Computed values

Within DD-PBE0 on HSE06 geometries, Ba on Hf's site next to Ba on Hf's site in monoclinic HfO2 [P21/c] (charge -1, spin 1/2, about C1 symmetry, nucleus: Hf with 7 O at 2.01 to 2.28 Å, 2.01 Å from the atom with the most spin) (remark: this charge is never the stable one) is found to have a net spin on the atom (in its Voronoi cell) of -0.018 electrons. An H atom (neighbours Zn at 1.72 Å (which has 3 O), In at 2.02 Å (5 O); nearest O at 2.49 and 2.64 Å) at an O vacancy with one H 4.3 Å away (charge -1; as H on metal; the missing O was bonded to 2 In and 2 Zn; the metals nearest to the vacant site are In at 1.7 Å, Zn at 1.9 Å, Zn at 2.0 Å, Zn at 2.6 Å and Zn at 3.3 Å) in amorphous indium gallium zinc oxide with an atomic ratio of In:Ga:Zn = 1:1:2 was studied in LAK on r2SCAN geometries (remark: such values missed their lab check, which had only other elements; a learned potential made the glass; it may ionize in a larger cell; metals trap two of the electrons, and in HSE06 such forms are almost never as stable as charge +1; includes a lasting rearrangement of the glass), where its quadrupole coupling C_Q of ²H equals 0.058 MHz and its field-gradient asymmetry η equals 0.15. Within r2SCAN, substitutional Cl on a Ti site at the C54 TiSi2(001)/N-terminated wurtzite AlN(000-1) coincidence interface (substituting on the most open Ti site, one solute atom per 0.79 nm², matched at 4:9 surface cells, rotated by 0.1°, AlN strained by 2.5% and 1.9%, with a the shortest axis and c the longest) (remark: not checked against measurements; an idealized interface, with no sites tried inside the AlN; the solute relaxes over 1 Å off that site) is found to have a segregation energy from a substitutional site in bulk TiSi2 (negative if bound) of -2.67 eV. Within PBEsol, the band of the in-plane vibration of H bonded to three Mo (mixed with the up-and-down vibration of H bonded to three Mo; the higher in wavenumber of 2 such; one mode per cell) at the reacting site after the step NMe2* → MeN=CH2* + H* (earlier: NMe2 is adsorbed alone) on bare Mo(110) (1.1 nm² cell) (remark: not checked against measurements; the product may have lower forms) is found to have an infrared intensity (per cell, field normal to the surface) of 0.3 km/mol. Within ωB97X-D3(BJ), the gas-phase oxidative addition Ru(Me-amd)2(CO) + Si2H6 → Ru(Me-amd)2(SiH3)2(CO) (Me-amd: N,N'-dimethylacetamidinate) is found to have a Hirshfeld charge on the Ru in the first reactant of 0.47 e, a Si-Si distance (reacting bond in the second reactant) of 2.33 Å, a Si-Si Mayer bond order (reacting bond in the second reactant) of 0.95 and a Hirshfeld charge on the Si at the reaction site in the second reactant of 0.2 e. the aqueous HfF3-OHf(OH)3 + H2O2 reaction (Hf–O cleaved, etchant O–O bond preserved, HfO2 cluster model) (3 further explicit waters, etchant at 1 mol/L, an alternative to the lowest path found, a path on which the metal first binds the new group) was studied in r2SCAN-D4/SMD//B3LYP-D4 (remark: this method missed its lab check; the metal has fewer neighbors than in many solids, so may react far more easily than its film; the metal may hold too few waters; ωB97M-V's barriers on metals are below measured ones; forms with a further bridge, which can be much lower, were left out), where its Gibbs energy barrier at 25 °C (largest rise from the reactants or any minimum reached first) equals 58.2 kJ/mol. A Ga_Si-H_i pair in alpha-quartz silica [#154] (in its lowest form at each charge) was studied in DD-r2SCAN (remark: the pair may not be bound; not checked against measurements), where its relaxation volume (charge -2, Fermi level at the valence band top) equals 21.9 Å³, its relaxation volume (charge -2, Fermi level at the conduction band bottom) equals -19.4 Å³, its slope of the formation energy with tensile biaxial strain in the (001) plane (charge -2, Fermi level at the valence band top) equals -111 meV/%, its slope of the formation energy with tensile strain under uniaxial stress along [100] (charge -2, Fermi level at the valence band top, minimum over orientations) equals -62 meV/% and its slope of the formation energy with tensile strain under uniaxial stress along [100] (charge -2, Fermi level at the valence band top, maximum over orientations) equals -40 meV/%. the reaction Hf(CH3O)(MeCp)2(CH3)(NH)* + H* → Hf(CH3O)(MeCp)2(NH)* + CH4* on Hf/N-terminated HfN(100) was studied in rev-vdW-DF2 (remark: a much lower path may exist), where its Hf-C distance in the transition state (breaking bond) equals 2.81 Å, its C-H distance in the transition state (forming bond) equals 1.53 Å, its magnitude of the transition state's imaginary frequency (rigid slab) equals 1370 cm-1, its net Bader charge on the adsorbate in the transition state equals -1.21 e and its zero-point correction to the forward barrier equals -0.05 eV. Within HSE06, oxygen vacancy (V_O) close to the interface between amorphous La2O3 and amorphous HfO2 (2.3 Å into the amorphous La2O3 from interface 1, at a site bonded to 4 La) (remark: one site in one model; the glass itself may hold the carrier; not converged with the cell's size; this method missed its lab check) is found to have a vertical level above valence band of amorphous La2O3 (charge -1 to -2) of 5.00 eV, a relaxation energy after the vertical transition (charge -1 to -2) of 0.51 eV, a vertical level above valence band of amorphous La2O3 (charge -2 to -1) of 3.78 eV, a relaxation energy after the vertical transition (charge -2 to -1) of 0.71 eV and a mass-weighted displacement ΔQ between the charge states (-1/-2) of 3.7 amu^½ Å. K on Ga's site in β-Ga2O3 [C2/m] (charge +2, spin 2, on the Ga site with 4 O at a mean 1.84 Å, about C1 symmetry, nucleus: K with 5 O at 2.23 to 3.12 Å, part of the defect, 2.23 Å from the atom with the most spin) was studied in HSE06 (remark: a lower, rearranged state exists; the ground state is unsure), where its quadrupole coupling eQVzz/h of ³⁹K equals 3.88 MHz, its field-gradient asymmetry η equals 0.29, its net spin on the atom (in its Voronoi cell) equals 0.078 electrons, its net s spin on the atom (in its PAW sphere) equals 0.006 electrons, its net p spin on the atom (in its PAW sphere) equals 0.040 electrons and its net d spin on the atom (in its PAW sphere) equals 0.014 electrons. Within r2SCAN with HSE06 band edges, interstitial Ni in ceria (CeO2) [Fm-3m] (with the pure elements as reservoirs) (remark: a lower state may be missing; not checked against measurements) is found to have a formation energy with Fermi level in mid gap of 1.18 eV and a most stable charge with Fermi level in mid gap of 2 e. the reaction 13 AlH(CH3)2(g) + [NiCl2]2(g) → Ni2Al3(s) + 6 Al(CH3)3(g) + 4 Al(CH3)2Cl(g) + 13/2 H2(g) was studied in optB88-vdW//rev-vdW-DF2 (remark: this method missed its lab check, putting depositions too far uphill), where its electronic reaction energy equals -15.02 eV, its reaction free energy with each gas at 1 bar (200 °C) equals -14.65 eV, its reaction free energy with each gas at 1 bar (300 °C) equals -14.63 eV and its reaction free energy with each gas at 1 bar (400 °C) equals -14.62 eV. the reaction Ir(EtCp)(chd)* → Ir(EtCp)* + chd* on Ir(111) precovered with 5.6 CO per nm² (1.61 nm² cell, chd: 1,3-cyclohexadiene) was studied in r2SCAN+rVV10//rev-vdW-DF2 (remark: the same calculation in rev-vdW-DF2 missed its lab check on clean surfaces' barriers; the barrier may be too high, as the path starts above the reactants' lowest state; the clean surface's value is doubtful; DFT didn't follow the whole path), where its energy of the transition state less that on the clean surface, both relative to the gas equals 0.89 eV. a single Co adatom on the Cu(100) surface alloy with 25 at.% Bi in the outermost layer was studied in r2SCAN+rVV10 (remark: this method missed its lab check on metal adatoms; the added element's arrangement is assumed; one such structure, met by chance), where its adsorption energy from the free atom, once it has entered or rearranged the surface equals -4.185 eV. A Zn atom (bonded to 5 O; 3.54 Å from the defect) at interstitial H (charge +1; as a hydroxyl; nearest metals Zn at 2.4 Å, In at 2.7 Å, In at 2.7 Å, In at 2.8 Å and Zn at 2.9 Å) in amorphous indium gallium zinc oxide with an atomic ratio of In:Ga:Zn = 2:1:2 was studied in LAK on r2SCAN geometries (remark: such values missed their lab check; a learned potential made the glass), where its quadrupole coupling C_Q of ⁶⁷Zn equals 36.0 MHz. Within RPBE//rev-vdW-DF2, atomic Si adsorbed on Si-terminated IrSi(011) (axes b < a < c) precovered with 12.7 Si per nm² (1.57 nm² cell) (remark: the same calculation in rev-vdW-DF2 missed its lab check on clean surfaces; the surface itself rearranges) is found to have a formation energy (against SiH4(g) and H2(g)) of -0.09 eV and a change in adsorption energy from the clean surface (positive if weaker) of 0.43 eV. Within LDA on rescaled PBEsol geometries, the open step along [11-2] on the (111) surface of Pt [Fm-3m] (unreconstructed, one layer high, from the vicinal (354) surface with terraces 11.1 Å wide) (remark: such dipoles came out smaller than the few measured ones) is found to have a step dipole moment per period (positive if it lowers the work function) of 0.253 D. Within PBEsol, Pd_i in magnesium oxide [#225] (in the lowest form on its migration path) (remark: not checked against measurements) is found to have a relaxation volume (charge +2, Fermi level at the valence band top) of 31.8 Å³ and a relaxation volume (charge +2, Fermi level at the conduction band bottom) of 51.4 Å³. An O atom (in CHO2; bonded to C, and to Zn of the surface; one of 2 alike) of reacted HCOOH (split into CHO2 (on Zn) and H (on O)) on pristine wurtzite ZnO(10-10) (coverage 0.75 per nm²) was studied in HSE06 ΔSCF on r2SCAN+rVV10 geometries (remark: not checked against measurements; other products may be lower), where its core-level O 1s binding-energy shift (relative to O bonded to C in gaseous HCOOH) equals -1.60 eV. Within harmonic transition-state theory on RPBE//rev-vdW-DF2, the reaction SiCl4* → SiCl3* + Cl* on Si-terminated NbSi2(10-12) precovered with 3.9 CH3O per nm² (1.53 nm² cell) (remark: may be too fast, as any rise to the separated fragments isn't counted) is found to have a log10 of the reaction probability per collision from the gas (300 °C, if the layer doesn't block it) of -16.1. Within rev-vdW-DF2, Ru(tmm)(CO)3 adsorbed on Ru(10-15) precovered with 2.4 tmm per nm² (1.69 nm² cell, tmm: trimethylenemethane) (remark: a ligand is bound by another atom than usual) is found to have a Ru-O bond length within the adsorbate of 2.33 Å. Within DD-PBE0 on HSE06 geometries, a Mg_B-Vac_N pair in h-boron nitride (at the measured lattice, charge -1, spin 1/2, about Cs symmetry, nucleus: B with 2 N at 1.46 to 1.55 Å, with the most spin, mean of 2 alike) is found to have an isotropic ¹¹B hyperfine coupling a of 16.4 MHz, an axial ¹¹B hyperfine coupling b (A∥ = a + 2b) of 16.8 MHz, a quadrupole coupling eQVzz/h of ¹¹B of 2.07 MHz and a net spin on the atom (in its Voronoi cell) of 0.286 electrons. Within DD-PBE0 on HSE06 geometries, interstitial Pt in α-Al2O3 [R-3c] (charge -1, spin 1/2, about C1 symmetry, nucleus: O with 3 Al at 1.78 to 1.89 Å and 1 Pt at 2.24 Å, 2.24 Å from the atom with the most spin) (remark: this charge is never the stable one) is found to have an isotropic ¹⁷O hyperfine coupling a of -137 MHz, an axial ¹⁷O hyperfine coupling b (A∥ = a + 2b) of -17.5 MHz, a quadrupole coupling eQVzz/h of ¹⁷O of -1.54 MHz and a net spin on the atom (in its Voronoi cell) of 0.108 electrons. the cleavage reaction N2H4(a) → 2 NH2(a) on the CO-covered Rh(111) facet (9.9 CO per square nanometre) (1.01 nm² cell) was studied in optB88-vdW//rev-vdW-DF2 (remark: the same calculation in rev-vdW-DF2 missed its lab check on clean surfaces' barriers; any barrier to entering the layer is left out), where its energy of the transition state relative to the gas-phase reactant equals -0.82 eV.